- GaAs (F-43m), ordered alloy with P on 1 of 8 As sites, neutral Ga8As7P cell of symmetry F-43m: r2SCAN meta-GGA (remark: good to about 1 Å³) solute-induced change in volume ΔV per atom of phosphorus, referenced to the pure matrix -5.4 Å³